Simulation summary

NiFe(PO$_{4}$)F (C2/c) by PBE+U → energy gain of the most stable altermagnetic configuration over the lowest non-altermagnetic one 7.0 meV per magnetic atom, avg. altermagnetic splitting ΔE$_{avg}$ 0.046 eV, maximum altermagnetic splitting ΔE$_{max}$ 0.16 eV
LiMn$_{2}$Ge (Cmcm) by PBE → energy gain of the most stable altermagnetic configuration over the lowest non-altermagnetic one 77.8 meV per magnetic atom, avg. altermagnetic splitting ΔE$_{avg}$ 0.250 eV, maximum altermagnetic splitting ΔE$_{max}$ 0.94 eV, current spin polarization along the optimal direction 37 %